formula	system	functional	remark	change in electron barrier height at the top interface relative to the stoichiometric interface [eV]
Pt(111)/wz-AlN(0001)/Pt(111) heterostructure under short-circuit conditions	8 cation planes thick, fcc Pt strained to fit the film, abrupt single-domain model, with 1 N removed and 1 O added for each outermost cation at its top interface, polarized away from the top interface	LDA on r2SCAN+rVV10 geometries	not checked against measurements; an electrode reconstructed; an electrode reconstructed in the reference capacitor	-0.64